Computed values

formula  system  theory  result
intermediate in the aqueous cleavage of the Si-H bond of Si(SiH3)F2-H (a cluster model of silicon) by water (helped by NH3)  3 further explicit waters, etchant at 1 mol/L, associative path; at this point: adduct  ωB97M-V/SMD//B3LYP-D4  bond order (Wiberg) of the Si–H linkage to the departing fragment 0.86; q_IAO(central Si) 1.31 e; charge of the departing H atom in the intrinsic atomic orbital basis -0.22 e; Wiberg bond order of the new Si–O bond 0.68
the intermediate in the aqueous oxidation of the Si-H bond of Si(SiH3)(OH)2-H (a cluster model of silicon) by peracetic acid with HF  3 further explicit waters, etchant at 1 mol/L, its parts already together, multistep oxidation; at this point: adduct  ωB97M-V/SMD//B3LYP-D4  bond order (Wiberg) of the Si–H linkage to the departing fragment 0.86; q_IAO(central Si) 1.18 e; charge of the departing H atom in the intrinsic atomic orbital basis -0.18 e
second transition state in the aqueous cleavage of the Si-H bond of Si(OSiH3)(SiH3)2-H (a cluster model of silicon's native oxide) by F⁻ with NH4⁺  3 further explicit waters, etchant at 1 mol/L, its parts already together, associative path; at this point: Si-H breaks and H transfer  ωB97M-V/SMD//B3LYP-D4  bond order (Wiberg) of the Si–H linkage to the departing fragment 0.22; q_IAO(central Si) 1.01 e; charge of the departing H atom in the intrinsic atomic orbital basis -0.27 e
second transition state in the aqueous oxidation of the Si-H bond of SiF3-H by H2O2 with HF  3 further explicit waters, etchant at 1 mol/L, its parts already together, multistep oxidation; at this point: H-O forms, Si-H breaks and O-O breaks  ωB97M-V/SMD//B3LYP-D4  bond order (Wiberg) of the Si–H linkage to the departing fragment 0.56; q_IAO(central Si) 1.87 e; charge of the departing H atom in the intrinsic atomic orbital basis -0.17 e
the transition state in the aqueous oxidation of the Si-H bond of SiH(CH3)2-H (a cluster model of hydrogen-rich SiC or SiCO) by HO2⁻  3 further explicit waters, etchant at 1 mol/L, one-step oxidation; at this point: Si-O forms, H-O forms, Si-H breaks, O-O breaks and H transfer  ωB97M-V/SMD//B3LYP-D4  bond order (Wiberg) of the Si–H linkage to the departing fragment 0.50; q_IAO(central Si) 1.21 e; charge of the departing H atom in the intrinsic atomic orbital basis -0.24 e; Wiberg bond order of the Si–O bond being formed 0.59
second transition state in the aqueous cleavage of the Si-H bond of SiH-H on an edge of a ten-atom cage cut from silicon and capped with H, as on a (100) face (a cluster model of silicon) by HF2⁻ with NH4⁺  3 further explicit waters, etchant at 1 mol/L, its parts already together, associative path; at this point: Si-H breaks and H transfer  ωB97M-V/SMD//B3LYP-D4  bond order (Wiberg) of the Si–H linkage to the departing fragment 0.34; q_IAO(central Si) 0.61 e; charge of the departing H atom in the intrinsic atomic orbital basis -0.28 e
first transition state in the aqueous cleavage of the Si-H bond of SiH2(CH3)-H (a cluster model of hydrogen-rich SiC or SiCO) by OH⁻  3 further explicit waters, etchant at 1 mol/L, associative path; at this point: Si-O forms  ωB97M-V/SMD//B3LYP-D4  bond order (Wiberg) of the Si–H linkage to the departing fragment 0.93; q_IAO(central Si) 0.82 e; charge of the departing H atom in the intrinsic atomic orbital basis -0.18 e; Wiberg bond order of the Si–O bond being formed 0.17
transition state in the aqueous oxidation of the Si-H bond of Si-H on the dimer of a nine-atom cage cut from Si(100) and capped with H (a cluster model of silicon) by peracetic acid  3 further explicit waters, etchant at 1 mol/L, one-step oxidation; at this point: Si-O forms, H-O forms, Si-H breaks, O-O breaks and H transfer  ωB97M-V/SMD//B3LYP-D4  bond order (Wiberg) of the Si–H linkage to the departing fragment 0.66; q_IAO(central Si) 0.40 e; charge of the departing H atom in the intrinsic atomic orbital basis -0.10 e; Wiberg bond order of the Si–O bond being formed 0.44